DFT results

formula & space group & system & theory & remark & surface energy γ [J/m²] & measured \\
\hline
BeZnGe2As4 & I-42m & (100) surface, 13.8 Å film & PET-MAD-S 1.6 (machine-learned potential) & - & 1.05 & - \\
tetragonal dirubidium tetrachlorochromate(100) & #139 & slab thickness = 5.0 Å & HSE12s & doubtful: it includes the strain energy of another functional's geometry & 0.12 & - \\
tetragonal Ca$_{4}$LaSe$_{5}$(110) & #139 & slab thickness = 8.9 Å & r2SCAN meta-GGA & - & 0.48 & - \\
orthorhombic C$_{2}$NbSi(100) & #31 & slab thickness = 9.5 Å & DFT (PBEsol) & - & 2.03 & - \\
orthorhombic Sb$_{4}$Se$_{3}$Te$_{3}$(100) & #71 & slab thickness = 8.5 Å & BLYP & doubtful: it includes the strain energy of another functional's geometry & -0.01 & - \\
PtSeTe & C2/m & (010) surface, 4.0 Å film & DFT (PBEsol) & - & 0.66 & - \\
tetragonal NiPt$_{2}$(100) & #139 & slab thickness = 5.4 Å & N12 & doubtful: it includes the strain energy of another functional's geometry & 2.08 & - \\
tetragonal CuHfPd$_{2}$(100) & #139 & slab thickness = 9.8 Å & DFT (PBEsol) & - & 2.25 & - \\
hexagonal GeMoRu(11-20) & #187 & slab thickness = 6.3 Å & DFT (PBEsol) & - & 2.46 & - \\
tetragonal AuCu$_{4}$(110) & #139 & slab thickness = 7.7 Å & HSE12s & doubtful: it includes the strain energy of another functional's geometry & 1.15 & Cu0.8Au0.2 (alloy): mean surface energy = 1.16 J/m² (1123 K) \\
orthorhombic BiO$_{8}$SbSc$_{2}$(010) & #65 & slab thickness = 6.9 Å & SevenNet-l3i5 (machine-learned potential) & - & 0.46 & - \\
tetragonal CaCd$_{2}$Cu$_{9}$(100) & #127 & slab thickness = 12.4 Å & HSE06 hybrid DFT & doubtful: it includes the strain energy of another functional's geometry & 1.21 & - \\
tetragonal AlAuTi(110) & #107 & slab thickness = 10.4 Å & r2SCAN meta-GGA & - & 1.54 & - \\
tetragonal BaGe$_{3}$Pt(100) & #107 & slab thickness = 6.8 Å & r²SCAN+SOC & doubtful: it includes the strain energy of another functional's geometry & 0.79 & - \\
tetragonal AgAl$_{3}$Y$_{4}$(110) & #123 & slab thickness = 10.0 Å & DFT (PBEsol) & - & 1.20 & - \\
monoclinic Nb$_{2}$Ta$_{2}$Ti(110) & #12 & slab thickness = 4.3 Å & DFT (PBEsol) & - & 2.62 & - \\
tetragonal InLaMgZn$_{2}$(100) & #119 & slab thickness = 6.6 Å & DFT (PBEsol) & - & 1.14 & - \\
orthorhombic Au$_{6}$MgPd(110) & #69 & slab thickness = 9.3 Å & r2SCAN meta-GGA & - & 0.96 & - \\
orthorhombic Au$_{5}$Ta(010) & #38 & slab thickness = 8.4 Å & r2SCAN meta-GGA & doubtful: the cells may differ in a second way, such as a distortion that only some of them made, so their differences needn't come from the stated change & 1.08 & - \\
Be2HgZnTe4 & P3m1 & (11-20) surface, 4.2 Å film & r²SCAN+SOC & doubtful: it includes the strain energy of another functional's geometry & 0.16 & - \\
α-molybdenum diboride(11-20) & #191 & slab thickness = 7.5 Å & optB86b-vdW & doubtful: it includes the strain energy of another functional's geometry & 2.65 & - \\
rhombohedral AsBa$_{2}$Pd$_{6}$Si(11-20) & #166 & slab thickness = 10.0 Å & r2SCAN meta-GGA & - & 0.91 & - \\
tetragonal Bi$_{2}$CuTi$_{4}$(101) & #140 & slab thickness = 6.5 Å & r2SCAN meta-GGA & - & 1.46 & - \\
orthorhombic HfN$_{2}$Ti(010) & #59 & slab thickness = 4.4 Å & PET-OMAD-S (machine-learned potential) & - & 1.40 & - \\